SiTaZr (I4/mmm)
functional: LDA
E_f: -0.8 eV per atom